Computed values

Y2Ti2O5S2 (space group I4/mmm) was studied in r2SCAN meta-GGA, where its phonon cutoff frequency equals 1027 cm^-1, its highest long-wavelength LO phonon frequency ωLO equals 1027 cm^-1, its mean phonon frequency equals 318 cm^-1, its TD derived from the average phonon frequency equals 610 K, its maximum phonon gap equals 51 cm^-1 and its zero-point energy (ZPE) equals 59.1 meV atom⁻¹.